Calculated properties

cubic Ba2CoVO6 (Fm-3m)
functional: WC
remark: doubtful: the run may have ended in a false, metastable or unconverged electronic or spin state
formation enthalpy: -2.27 eV atom⁻¹

monoclinic Ga2S5 (C2/m)
functional: r2SCAN+rVV10
remark: doubtful: it includes the strain energy of another functional's geometry
formation enthalpy: -0.50 eV atom⁻¹

rhombohedral LuScC3N6 (R3)
functional: PET-OMAD-S (machine-learned potential)
formation enthalpy: -0.68 eV atom⁻¹

ScAsSe (Pnma)
functional: DFT (LDA)
remark: doubtful: it includes the strain energy of another functional's geometry
formation enthalpy: -1.29 eV atom⁻¹

monoclinic ordered In0.4Ga0.4Al0.2As0.6Sb0.4 (Cm)
functional: DFT (r2SCAN)
formation enthalpy: -0.33 eV atom⁻¹

Au3Ag2In2 (C2/m)
functional: DFT (r2SCAN)
remark: doubtful: it includes the strain energy of another functional's geometry
formation enthalpy: -0.10 eV atom⁻¹

tetragonal Mg4CeNdSi4 (I4/mmm)
functional: DFT-PBEsol
formation enthalpy: -0.44 eV atom⁻¹

monoclinic Cd3Zn3S4Se2 (Cm)
functional: PBEsol+D3(BJ)
remark: doubtful: it includes the strain energy of another functional's geometry
formation enthalpy: -0.65 eV atom⁻¹

Ir5Co9 (P3m1)
functional: DFT-PBEsol
formation enthalpy: 0.07 eV atom⁻¹

Ca2YAu3 (Cmmm)
functional: r2SCAN+SOC
formation enthalpy: -0.88 eV atom⁻¹

LaYPS (R3m)
functional: MS-B86bl
remark: doubtful: it includes the strain energy of another functional's geometry
formation enthalpy: -1.94 eV atom⁻¹

monoclinic ordered Mg2Al0.5Ga1.5S5 (Cm)
functional: TM
remark: doubtful: it includes the strain energy of another functional's geometry
formation enthalpy: -1.16 eV atom⁻¹